At the DFT-r2SCAN level, a (100)-oriented surface of Ni1 Pt4 [I4/m] shows a surface energy per unit area of 1.96 J/m^2.

According to DFT-r2SCAN, As1 Au1 Ba1 [P6₃/mmc] has a density ρ of 8.22 g/cc, an E_compound − E_competing phases of -147 meV/atom, a cohesive energy (E_coh) of 3.86 eV/atom and a DOS at the Fermi level of 0.04 per eV per atom.

According to the study of adsorption in BEEF-vdW (on RPBE's structures), a (102)-oriented surface of monoclinic Cu₆Sn₅ has a BEEF-vdW error estimate for E_ads(H) of 0.08 eV.

At the derived from HSE06, and from the study of self-trapping (r2SCAN+rVV10, with the carrier's self-interaction removed), with any spin-orbit correction level, (NH4)2TiCl6 [Fm-3m] shows a calculated bandgap with any SOC correction, minus the depth of the hole polaron level of 1.07 eV.

According to DFT-HSE06, Ag2 Hg1 S1 Sn1 Te3 [Cm] has a calculated smallest direct gap of 0.53 eV and a bandgap calculated with spin–orbit coupling (SOC) of 0.37 eV.

At the DFT-HSE06 level, Ca2 Mo1 O6 Ta1 [P2₁/c] shows a formation energy per atom of -2.80 eV/atom.

At the DFT-r2SCAN level, Heusler Ni2MnGe [Fm-3m] shows a net magnetic moment μ of 1.08 μB per atom.

According to DFT-r2SCAN, a (001)-oriented surface of O1 Pd1 Ti3 [I4/mcm] has an E_ads(F) from r2SCAN of -2.696 eV.

At the r2SCAN+D4 level, S3 Sb3 Se1 [P1̄] shows a sliding barrier ΔE_slide of 8.11 meV/Å² and an interlayer sliding barrier (at the harder gap if there are two) of 8.11 meV/Å².

At the r2SCAN+U level, interstitial P in Ba2Fe6O11 [Pnnm] shows a volume occupied by a single inserted P atom of 17.8 Å³ and a change in total magnetization of the cell upon insertion of one P atom of 3 μ_B.

Experimentally, Cr2B (phase not stated) has a work function of 2.58 eV (298 K). At the DFT-r2SCAN level, the (310) surface of Cr2B [I4/mcm] (no spin) shows a work function Φ of 4.66 eV.

According to DFT-r2SCAN, Ba9 O24 Si6 Y2 [R3̄] has a calculated smallest direct gap of 5.45 eV.

At the r2SCAN+U level, Co1 Ni2 O24 P6 Ti3 [R3] shows a bulk modulus of 141 GPa.

At the DFT-r2SCAN level, Ni1 S16 Se16 Y15 [P1] shows a density ρ of 4.48 g/cc, an E_compound − E_competing phases of 37 meV/atom and a cohesive energy (E_coh) of 5.03 eV/atom.

According to DFT-r2SCAN, Ga2 Ge1 S1 [I4̄2d] has a hole effective mass in the heaviest direction of 0.78 m0, a separation ΔE between the top valence band and the next lower band at the hole band edge of 0.10 eV, a minimum energy spacing between the highest and second-highest valence bands near the band edge of 0.01 eV and an absolute VBM offset between spin channels of 0.00 eV.

At the DFT-r2SCAN level, In1 Te2 [P3̄m1] shows a bulk modulus of 47 GPa.